1. ZrN in Fm3̄m, cubic, freestanding 0.46 nm thick membrane with (100) surface orientation, made, 2 atomic layers, 300 K, current along [011]: RPBE on rescaled r²SCAN geometries (remark: not checked against measurements) ballistic conductance per width 7.75 G₀/nm, ballistic conductance per cross-sectional area 1.30 ×10¹⁵ S/m², ratio to the bulk's ballistic conductance per area 1.17, ratio to the bulk's conductivity (at the same constant relaxation time) 0.940
2. CoSi₂ in Fm3̄m, cubic, freestanding 1.23 nm thick membrane with (111) surface orientation, made, 12 atomic layers, both faces Si-terminated and cut 0.77 Å above the next Co layer, with 8.2 H atoms/nm² adsorbed in an ordered layer on the top face, 300 K, current along [1-21]: PBEsol on rescaled r²SCAN geometries (remark: not checked against measurements) ballistic conductance per width (Fermi level shifted by -0.2 eV) 11.0 G₀/nm, ballistic conductance per width (Fermi level shifted by -0.1 eV) 11.7 G₀/nm, ballistic conductance per width (Fermi level shifted by +0.1 eV) 10.5 G₀/nm, ballistic conductance per width (Fermi level shifted by +0.2 eV) 9.93 G₀/nm